Calculations on an O atom (bonded to 1 In and 3 Zn at 1.87 to 2.24 Å) in InGaZnO4 (amorphous, low density, 4.75 g/cm³) (defect-free, melt-quenched sample 3) with r2SCAN with semicore states (remark: such values missed their lab check; a learned potential made the glass) yield an electric quadrupole coupling constant C_Q of the O-17 nucleus of 3.95 MHz.
With r2SCAN with semicore states, we obtain for an O atom (bonded to 2 In, 1 Ga and 1 Zn at 1.96 to 2.32 Å) in amorphous In-Ga-Zn oxide (In:Ga:Zn = 4:2:3) (defect-free, quenched sample 5) (remark: such values missed their lab check; a learned potential made the glass) an electric quadrupole coupling constant C_Q of the O-17 nucleus of 2.97 MHz.
Calculations on an O atom (bonded to 3 In; 3.17 Å from the defect) at interstitial H (charge -1; as H on metal; nearest metals In at 1.9 Å, In at 2.1 Å, In at 3.6 Å, In at 3.7 Å and In at 3.8 Å) in amorphous InZnO_x (In/Zn = 2/1) with DFT-r2SCAN (remark: such values missed their lab check; a learned potential made the glass; usually not the lowest form at this charge) yield an electric quadrupole coupling constant C_Q of the O-17 nucleus of 5.12 MHz and an EFG tensor asymmetry of 0.68.
Calculations on an O atom (bonded to 1 In and 3 Zn at 1.91 to 2.18 Å) in In-Ga-Zn oxide (amorphous, 1:1:4 metal atomic ratio) (defect-free, melt-quenched sample 3) with LAK on r2SCAN geometries (remark: such values missed their lab check; a learned potential made the glass) yield an electric quadrupole coupling constant C_Q of the O-17 nucleus of 1.93 MHz.
Calculations on an O atom (bonded to 3 In; to 4 In without the defect; 2.21 Å from the defect) at an O vacancy (charge +2; the missing O was bonded to 2 In and 1 Ga; nearest metals In at 2.3 Å, Ga at 2.4 Å, In at 2.4 Å, In at 2.7 Å and Ga at 3.5 Å) in In-Ga-Zn oxide (amorphous, 2:1:1 metal atomic ratio) with DFT-r2SCAN (remark: such values missed their lab check; a learned potential made the glass; includes a lasting rearrangement of the glass) yield an electric quadrupole coupling constant C_Q of the O-17 nucleus of 6.11 MHz and an EFG tensor asymmetry of 0.16.
Calculations on an O atom (bonded to 2 In and 2 Zn; 2.63 Å from the defect) at an O vacancy (charge 0; the missing O was bonded to 4 In; nearest metals In at 1.9 Å, In at 2.1 Å, In at 2.2 Å, In at 2.4 Å and Zn at 3.5 Å) in amorphous InZnO_x (In/Zn = 1/1) with HSE06 on r2SCAN geometries (remark: such values missed their lab check; a learned potential made the glass; it may ionize in a larger cell) yield an electric quadrupole coupling constant C_Q of the O-17 nucleus of -2.74 MHz.
Calculations on an O atom (bonded to 1 In, 1 Ga and 1 Zn at 1.86 to 2.07 Å) in amorphous In-Ga-Zn oxide (In:Ga:Zn = 10:1:1) (defect-free, quenched sample 4) with DFT-r2SCAN (remark: such values missed their lab check; a learned potential made the glass) yield an electric quadrupole coupling constant C_Q of the O-17 nucleus of 5.56 MHz and an EFG tensor asymmetry of 0.29.
With LAK on r2SCAN geometries, we obtain for an O atom (bonded to 1 In and 3 Zn; 3.74 Å from the defect) at an O vacancy (charge 0; the missing O was bonded to 1 In, 2 Ga and 1 Zn; nearest metals Ga at 1.7 Å, Ga at 1.7 Å, Zn at 1.8 Å, In at 2.7 Å and Ga at 3.2 Å) in In-Ga-Zn oxide (amorphous, 1:3:6 metal atomic ratio) (remark: such values missed their lab check; a learned potential made the glass) an electric quadrupole coupling constant C_Q of the O-17 nucleus of 1.57 MHz.
With LAK on r2SCAN geometries, we obtain for an O atom (bonded to 4 In at 2.11 to 2.37 Å) (the lower in coupling of 2 such) in amorphous In2O3 (defect-free, melt-quenched sample 1) (remark: such values missed their lab check; a learned potential made the glass) an electric quadrupole coupling constant C_Q of the O-17 nucleus of -2.82 MHz.
With HSE06 on r2SCAN geometries, we obtain for an O atom (bonded to 2 Ga and 1 Zn; 3.65 Å from the defect) at interstitial H (charge -1; as H on metal; nearest metals Ga at 1.5 Å, Zn at 2.6 Å, Ga at 3.0 Å, Ga at 3.0 Å and Ga at 3.1 Å) in In-Ga-Zn oxide (amorphous, 1:3:2 metal atomic ratio) (remark: such values missed their lab check; a learned potential made the glass; usually not the lowest form at this charge) an electric quadrupole coupling constant C_Q of the O-17 nucleus of 4.50 MHz.
With DFT-r2SCAN, we obtain for an O atom (bonded to 3 Ga; 3.90 Å from the defect) at interstitial H (charge -1; as a hydroxyl; nearest metals Ga at 2.4 Å, Ga at 2.4 Å, Ga at 2.8 Å, Ga at 3.2 Å and Ga at 3.4 Å) in amorphous Ga2O3 (remark: such values missed their lab check; a learned potential made the glass; metals trap two of the electrons, and in HSE06 such forms are almost never as stable as charge +1; includes a lasting rearrangement of the glass) an electric quadrupole coupling constant C_Q of the O-17 nucleus of 5.03 MHz and an EFG tensor asymmetry of 0.40.
With HSE06 on r2SCAN geometries, we obtain for an O atom (bonded to 3 In and 1 Ga; 2.44 Å from the defect) at interstitial H (charge -1; as H on metal; nearest metals Zn at 1.7 Å, In at 1.8 Å, In at 2.4 Å, In at 3.1 Å and Zn at 3.6 Å) in amorphous In-Ga-Zn oxide (In:Ga:Zn = 2:1:2) (remark: such values missed their lab check; a learned potential made the glass; usually not the lowest form at this charge; the sign means little, as η is near 1) an electric quadrupole coupling constant C_Q of the O-17 nucleus of 3.56 MHz.
Calculations on an O atom (bonded to 1 In and 3 Zn; 2.57 Å from the defect) at interstitial H (charge -1; as H on metal; nearest metals In at 1.9 Å, In at 1.9 Å, In at 2.8 Å, Zn at 3.0 Å and Zn at 3.2 Å) in In-Ga-Zn oxide (amorphous, 5:1:6 metal atomic ratio) with LAK on r2SCAN geometries (remark: such values missed their lab check; a learned potential made the glass; usually not the lowest form at this charge) yield an electric quadrupole coupling constant C_Q of the O-17 nucleus of 1.90 MHz.
Calculations on an O atom (bonded to 3 In and 1 Zn; 3.77 Å from the defect) at an O vacancy (charge 0; the missing O was bonded to 2 In, 1 Ga and 1 Zn; nearest metals Ga at 1.3 Å, In at 2.0 Å, In at 2.4 Å, Zn at 2.5 Å and In at 3.5 Å) in In-Ga-Zn oxide (amorphous, 4:1:1 metal atomic ratio) with HSE06 on r2SCAN geometries (remark: such values missed their lab check; a learned potential made the glass) yield an electric quadrupole coupling constant C_Q of the O-17 nucleus of 3.25 MHz.
With r2SCAN with semicore states, we obtain for an O atom (bonded to 3 In at 2.08 to 2.17 Å) in amorphous In-Ga-Zn oxide (In:Ga:Zn = 3:1:1) (defect-free, quenched sample 3) (remark: such values missed their lab check; a learned potential made the glass) an electric quadrupole coupling constant C_Q of the O-17 nucleus of -4.08 MHz.
With DFT-r2SCAN, we obtain for an O atom (bonded to 1 In, 1 Ga and 1 Zn at 1.86 to 2.16 Å) in In-Ga-Zn oxide (amorphous, 3:2:1 metal atomic ratio) (defect-free, melt-quenched sample 1) (remark: such values missed their lab check; a learned potential made the glass; the sign means little, as η is near 1) an electric quadrupole coupling constant C_Q of the O-17 nucleus of 3.44 MHz and an EFG tensor asymmetry of 0.90.
Calculations on an O atom (bonded to 3 In; 2.71 Å from the defect) at an O vacancy holding one H (charge -1; as H on metal; the missing O was bonded to 4 In; nearest metals In at 2.1 Å, In at 2.3 Å, In at 2.3 Å, In at 2.6 Å and Ga at 3.1 Å) in amorphous InGaO_x (In/Ga = 1/1) with HSE06 on r2SCAN geometries (remark: such values missed their lab check; a learned potential made the glass; it may ionize in a larger cell; metals trap two of the electrons, and in HSE06 such forms are almost never as stable as charge +1) yield an electric quadrupole coupling constant C_Q of the O-17 nucleus of 5.27 MHz.
Calculations on an O atom (bonded to 2 Ga and 1 Zn; 1.96 Å from the defect) at an O vacancy holding one H (charge +1; as H on metal; the missing O was bonded to 1 In, 2 Ga and 1 Zn; nearest metals Ga at 2.0 Å, Ga at 2.2 Å, Zn at 2.2 Å, In at 2.6 Å and Ga at 2.9 Å) in In-Ga-Zn oxide (amorphous, 2:3:1 metal atomic ratio) with HSE06 on r2SCAN geometries (remark: such values missed their lab check; a learned potential made the glass; includes a lasting rearrangement of the glass; the sign means little, as η is near 1) yield an electric quadrupole coupling constant C_Q of the O-17 nucleus of 5.02 MHz.
With LAK on r2SCAN geometries, we obtain for an O atom (bonded to 2 In and 2 Zn; to 3 In and 2 Zn without the defect; 2.65 Å from the defect) at an O vacancy (charge 0; the missing O was bonded to 3 In; nearest metals In at 2.0 Å, Zn at 2.2 Å, In at 2.4 Å, In at 2.5 Å and In at 2.9 Å) in In-Ga-Zn oxide (amorphous, 5:1:3 metal atomic ratio) (remark: such values missed their lab check; a learned potential made the glass; the structure isn't a minimum in HSE06; it may ionize in a larger cell; the sign means little, as η is near 1) an electric quadrupole coupling constant C_Q of the O-17 nucleus of -1.40 MHz.
Calculations on an O atom (bonded to 1 In and 2 Ga; 3.24 Å from the defect) at interstitial H (charge -1; as a hydroxyl; nearest metals Ga at 2.6 Å, In at 2.6 Å, Ga at 2.6 Å, In at 2.7 Å and Ga at 3.1 Å) in In-Ga-Zn oxide (amorphous, 2:2:1 metal atomic ratio) with HSE06 on r2SCAN geometries (remark: such values missed their lab check; a learned potential made the glass; it may ionize in a larger cell; metals trap two of the electrons, and in HSE06 such forms are almost never as stable as charge +1) yield an electric quadrupole coupling constant C_Q of the O-17 nucleus of 5.80 MHz.
Calculations on an O atom (bonded to 1 In and 3 Zn; 3.64 Å from the defect) at an O vacancy (charge +2; the missing O was bonded to 4 Zn; nearest metals Zn at 2.0 Å, Zn at 2.4 Å, Zn at 2.4 Å, Zn at 2.5 Å and Zn at 3.2 Å) in amorphous InZnO_x (In/Zn = 1/5) with DFT-r2SCAN (remark: such values missed their lab check; a learned potential made the glass; includes a lasting rearrangement of the glass) yield an electric quadrupole coupling constant C_Q of the O-17 nucleus of -1.66 MHz and an EFG tensor asymmetry of 0.81.
With HSE06 on r2SCAN geometries, we obtain for an O atom (bonded to 3 In at 2.07 to 2.21 Å) in amorphous InGaO_x (In/Ga = 2/1) (defect-free, melt-quenched sample 1) (remark: such values missed their lab check; a learned potential made the glass) an electric quadrupole coupling constant C_Q of the O-17 nucleus of 4.11 MHz.
With LAK on r2SCAN geometries, we obtain for an O atom (bonded to 2 Ga and 2 Zn at 1.87 to 2.07 Å) in In-Ga-Zn oxide (amorphous, 1:1:2 metal atomic ratio) (defect-free, melt-quenched sample 6) (remark: such values missed their lab check; a learned potential made the glass) an electric quadrupole coupling constant C_Q of the O-17 nucleus of -3.33 MHz.
With DFT-r2SCAN, we obtain for an O atom (bonded to 2 In and 1 Ga; 2.41 Å from the defect) at interstitial H (charge -1; as a hydroxyl; nearest metals Ga at 2.4 Å, In at 2.5 Å, In at 2.8 Å, Ga at 2.9 Å and Ga at 3.0 Å) in amorphous InGaO_x (In/Ga = 1/2) (remark: such values missed their lab check; a learned potential made the glass; it may ionize in a larger cell; metals trap two of the electrons, and in HSE06 such forms are almost never as stable as charge +1) an electric quadrupole coupling constant C_Q of the O-17 nucleus of 5.26 MHz and an EFG tensor asymmetry of 0.31.
With r2SCAN with semicore states, we obtain for an O atom (bonded to 1 In, 1 Ga and 1 Zn at 1.84 to 2.13 Å) in In-Ga-Zn oxide (amorphous, 3:1:2 metal atomic ratio) (defect-free, melt-quenched sample 2) (remark: such values missed their lab check; a learned potential made the glass; the sign means little, as η is near 1) an electric quadrupole coupling constant C_Q of the O-17 nucleus of 5.10 MHz.